DFT results

PBEsol+SOC run on ordered ReS₀.₅Se₁.₅, 2D sheet (remark: doubtful) finished: work function Φ = 4.4 eV